First-principles data

crystal  system  method  remark  A_iso(⁷⁵As) [MHz]  ⁷⁵As anisotropic HFCC (A∥ − A_iso)/2 [MHz]
zinc-blende gallium arsenide  Si incorporated on the As sublattice neighboring O incorporated on the As sublattice, charge -1, spin 1/2, about C1 symmetry, nucleus: As with 4 Ga at 2.44 to 2.46 Å, 2.46 Å from the atom with the most spin  HSE06  this charge is never the stable one; the isotropic part lacks core polarization; in a test radical the isotropic part was over 25% off the all-electron value  95.5  15.6